{"compound": "MoBS₃", "space_group": "No. 164", "method": "DD-r2SCANH with spin-orbit coupling", "excess of the smallest direct bandgap over the fundamental bandgap at the DD-r2SCANH level [eV]": 0.54}
{"compound": "Li3SbSe4", "space_group": "P-43m", "method": "HSE06 hybrid DFT", "calculated minimum direct band gap [eV]": 2.79}